Simulation summary

Ga$_2$Th$_3$ (P4/mbm) was studied in r²SCAN, where its hydrostatic bulk modulus equals 70.7 GPa.